First-principles data

Formula; System; Theory; Remark; Quadrupole coupling C_Q of ¹⁷O [MHz]; Field-gradient asymmetry η
am-InGaZnO4; "O atom (bonded to 3 In and 1 Ga; 2.62 Å from the defect) at an O vacancy (charge 0; the missing O was bonded to 2 In and 1 Zn; nearest metals Zn at 1.7 Å, In at 1.8 Å, In at 2.2 Å, Zn at 2.7 Å and Zn at 3.1 Å)"; r2SCAN meta-GGA; "such values missed their lab check; a learned potential made the glass"; -1.52; 0.62